With PBEsol, we obtain for TaNbO₅ (No. 1) (remark: doubtful) a me* of 2.29 m_0.